Computed values

alpha-C3Mg2 was studied in DFT (LDA), where its mean electronic relative permittivity equals 5.595 and its long-wavelength refractive index (mean over directions) equals 2.365. MgCd2S3 (P3m1) (-2% biaxial strain in the (0001) plane) was studied in r²SCAN+D3(BJ)-ATM, where its mean electronic relative permittivity equals 4.812 and its long-wavelength refractive index (mean over directions) equals 2.194. Within EV93, KRbTl2O2 (Cm) (-0.8% biaxial strain in the (010) plane) is found to have a mean electronic relative permittivity of 4.706 and a long-wavelength refractive index (mean over directions) of 2.169. Within DFT-r2SCAN, Bi2InO6Sc (No. 146) is found to have a mean electronic relative permittivity of 5.358, a long-wavelength refractive index (mean over directions) of 2.315 and a birefringence (extraordinary less ordinary index) of -0.075.